Calculated properties

We ran r²SCAN+D3(BJ)-ATM on 9R-ZnS and found that its lowest optical phonon at the zone centre (negative if imaginary) is 65.39 cm⁻¹, its mean electronic relative permittivity is 5.402, its long-wavelength refractive index (mean over directions) is 2.324 and its birefringence (extraordinary less ordinary index) is 0.016. As measured, ZnS (phase not stated) has an electronic permittivity of 5.1. As measured, ZnS (wurtzite, P63mc) has a size of the birefringence of 0.004 (single crystal, at 1400 nm). As measured, ZnS (β, F-43m) has a refractive index of 2.36 (single crystal, at 600 nm).
When Zr₃PtS₃Se₅ (space group P3m1) is calculated with rVV10, the energy of formation is -1.2 eV per atom.
When VPd₇ (space group I4/mmm) (-1% [110] uniaxial strain) is calculated with PET-OMAD-S (machine-learned potential), the energy relative to the unstrained cell is 0.817 meV/atom and the uniaxial stress, positive in tension is -1.953 GPa.
When FeCo₅ (space group P6̄2m) is calculated with DFT (PBEsol), the lowest optical phonon at the zone centre (negative if imaginary) is 129.1 cm⁻¹.
We ran PBEsol+SOC on Ni5Pd (space group R32) and found that its density of states within about 0.2 eV of the Fermi level is 1.937 states/eV per atom, its largest spin moment on one atom is 0.682 μB and its largest orbital moment on one atom, in size is 0.056 μB.
When GeSi₂ (space group Imma) is calculated with PET-OMat-S (machine-learned potential), the volume is 21 Å³ per atom.
We ran PET-OMat-S (machine-learned potential) on GaAlB₂As₃P (space group Pm) and found that its volume is 18 Å³ per atom.
We ran PET-OMat-S (machine-learned potential) on CaPtPb₂O₆ (space group Cmmm) (P = 5 GPa) (remark: without LO-TO splitting) and found that its top optical phonon is 613 cm⁻¹.
When Cu₂Se (space group Pn3̄m) is calculated with PET-MAD-S 1.6 (machine-learned potential) (remark: without LO-TO splitting), the top optical phonon is 325 cm⁻¹.
We ran hybrid DFT (HSE06) on hexagonal delafossite YCuO₂ and found that its calculated band gap is 4.0 eV. In experiments on YCuO2 (phase not stated), the optical gap is 3.5 eV.
When Mg₃Rh₂PdIn₃ (space group P6̄2m) is calculated with hybrid DFT (HSE06), the volume is 18 Å³ per atom.
When Sc₆GaN₇ (space group I4/mmm) is calculated with N12, the energy of formation is -1.5 eV per atom.
We ran DFT (PBEsol) on Sr₃Bi₂O₈ (space group R3̄m) (remark: doubtful) and found that its mean electronic relative permittivity is 4.586 and its long-wavelength refractive index (mean over directions) is 2.142.
When V2ZnCu (space group P4mm) is calculated with PET-MAD-S 1.6 (machine-learned potential) (remark: without LO-TO splitting), the top optical phonon is 288 cm⁻¹.
We ran hybrid DFT (HSE06) on Nb4Mo (space group I4/m) (remark: without LO-TO splitting) and found that its top optical phonon is 223 cm⁻¹.
When Ta₂W₅ (space group I4/mmm) is calculated with LAK, the calculated band gap is 0.0 eV.
When alpha-Ge is calculated with DFT (PBEsol), the density of states within about 0.4 eV of the Fermi level is 0.047 states/eV per atom.
When BaZrS₃ (space group C2/m) is calculated with M11-L, the hole mass (harmonic mean over directions) is 0.614 m_e.
We ran PET-OMat-S (machine-learned potential) on NbIr₃ (space group P6₃/mmc) (remark: without LO-TO splitting) and found that its top optical phonon is 206 cm⁻¹.
When Cs₂Hg₃Hf₂S₈ (space group P1̄) is calculated with MACE-MPA-0 (machine-learned potential), the volume is 32 Å³ per atom.
We ran DFT (r2SCAN) on K₃Bi₃TeS₂Se₃ (space group Cm) and found that its static permittivity is 47.
When RbBa₂TaO₅ (space group Immm) (constrained to the RbSr₂TaO₅ lattice) is calculated with DFT (PBEsol), the calculated smallest direct gap is 3.489 eV.
We ran hybrid DFT (HSE06) on WMoRh2 (space group P4/mmm) and found that its calculated band gap is 0.0 eV.
We ran rev-vdW-DF2 on Li2CdSiSe4 (space group I-4) and found that its mean electron mass is 0.25 electron masses.